formula; symmetry; system; functional; remark; result
CrCo5 intermetallic; -; film with its surfaces parallel to the (100) planes, approximately 7 Å thick, {110} in cubic notation, with manganese replacing the outermost cobalt; DFT (LDA); doubtful; magnetic moment 1.28 μB per atom
SrNi2ZnF8; Cmmm; (010) surface, 10.5 Å film; PET-OMat-S (machine-learned potential); -; γ_surf 0.40 J/m2
Sc2ZrPd intermetallic; P4/mmm; (110) surface plane, 9.3-Å-thick slab; DFT-r2SCAN; -; γ_surf 1.31 J/m2
AuAg5 intermetallic; P-62m; Zn_Ag defect (next to 9 Ag and 3 Au), 1 of 30 replaced; DFT-HSE06; doubtful; ΔE_sub -0.09 eV
In3P2As; Pmn21; (100) surface, 10.5 Å film; DFT-HSE06; -; theoretical electronic band gap 1.62 eV
MnRu5 intermetallic; Amm2; -; DFT-PBEsol; -; mean atomic volume 12.9 Å³ per atom
Ti2Pd2Sn intermetallic; R-3m; (10-11) surface plane, 11.1-Å-thick slab; DFT-r2SCAN; -; magnetic moment 0.49 μB per atom
tungsten titanium molybdenum silicide W2TiMoSi4; Pmm2; Zr_W defect (site 3 of 4), 1 of 8 replaced; DFT-HSE06; -; electronic density of states near the Fermi level (within about 0.4 eV) 0.325 states/eV per atom
titanium niobium nickel germanide Ti4NbNi3Ge4; Pm; Pd_Ni defect (3-fold site), 1 of 6 replaced; DFT-r2SCAN; -; electronic density of states near the Fermi level (within about 0.4 eV) 0.661 states/eV per atom
Li3ClI2; Imm2; V_I[0] defect, cell size N_atoms = 30; DFT-PBEsol; -; "total spin moment per cell 1 μ_B; maximum atom-resolved spin moment 0.037 μ_B"
magnesium cadmium mercury telluride MgCd3HgTe5; Cm; (010) surface plane, 9.2-Å-thick slab; WC; doubtful: it includes the strain energy of another functional's geometry; γ_surf 0.32 J/m2
cesium silver iridium chloride Cs2AgIrCl6; Fm-3m; (110) surface plane, 7.1-Å-thick slab; DFT-HSE06; -; γ_surf 0.20 J/m2
Mg2SeTe; R-3m; (11-20) surface, 12.1 Å film; MACE-MPA-0 (machine-learned potential); -; γ_surf 0.39 J/m2
cesium tin antimonide CsSnSb; P63mc; (11-20) surface plane, 6.7-Å-thick slab; DFT-r2SCAN; -; electron affinity χ 2.14 eV
TiSiC2; P-4m2; H_i[0] defect, cell size N_atoms = 32; rev-vdW-DF2; -; "theoretical maximum gap around the Fermi energy 0.602 eV; theoretical HOMO-LUMO energy gap ΔE_HL 0.000 eV"
MnFeNiGa intermetallic; F-43m; (110) surface plane, 8.0-Å-thick slab; TM; -; theoretical electronic band gap 0.00 eV
magnesium orthovanadate (Mg3V2O8); Cmce; W_Mg defect (site 1 of 2), 1 of 6 replaced; DFT-HSE06; doubtful: differences from other cells or methods may come from unequal k-meshes, smearings or other settings; maximum atom-resolved spin moment 0.966 μ_B
CaYLuO4; Cmc21; -; DFT-PBEsol; -; enthalpy of formation -3.44 eV atom⁻¹
Mg14GaSn intermetallic; P4/mmm; Ga_i[0] defect, cell size N_atoms = 32; r2SCAN-L; -; electronic density of states near the Fermi level (within about 0.4 eV) 0.389 states/eV per atom
ZnIr2Pd5 intermetallic; Imma; -; DFT-r2SCAN; -; theoretical electronic band gap 0.00 eV
MoPd4 intermetallic; R-3m; V_Pd[0] defect (next to 12 Pd), cell size N_atoms = 35; SOGGA; -; electronic density of states near the Fermi level (within about 0.4 eV) 1.181 states/eV per atom
Sr4Ba2N3H3; C2/m; -; DFT-HSE06; -; K_0 38 GPa
C11b AlCr2; -; Si_Cr defect, 1 of 18 replaced; DFT-r2SCAN; -; ΔE_sub 0.11 eV
Pt3ZrSe5Te3; P3m1; V_Se[0] defect (site 1 of 5), cell size N_atoms = 36; r2SCAN+rVV10; -; maximum displacement of a host atom from its unrelaxed position 0.202 Å
TaB2; P-3m1; Rh substituting for Ta, 1 in 18; DFT-PBEsol; -; electronic density of states near the Fermi level (within about 0.4 eV) 0.269 states/eV per atom
ruthenium silver gold oxide Ru2Ag3AuO10; Pmm2; -; HSE06+D3(BJ); doubtful: a missing or small moment may come from starting with too little spin, or none; magnetic moment 0.00 μB per atom
TiTa2Ru4Al; -; (110) film, about 9 Å thick; DFT (LDA); -; vacuum work function 4.57 eV
Y6Bi3TeSe2; C2/m; -; BEEF-vdW; -; theoretical electronic band gap 0.00 eV
strontium rhodium nickel antimonide Sr2Rh4NiSb3; P-4m2; Sr_Rh[0] defect (site 3 of 3), cell size N_atoms = 30; PBEsol+DMFT; -; "largest local d moment surviving at long times in the paramagnet 0.367 μ_B; maximum short-time (τ = 0) d-shell moment 1.147 μ_B"
NbW2Mo4 intermetallic; Fmmm; -; PET-OMat-S (machine-learned potential); -; K_0 250 GPa
nickel aluminum phosphide Ni2AlP; P21/c; (010) surface plane, 8.2-Å-thick slab; DFT-PBEsol; -; theoretical electronic band gap 0.00 eV
LiMnPt2Sn2 intermetallic; P-4m2; -; r2SCAN+rVV10; -; mean atomic volume 19.6 Å³ per atom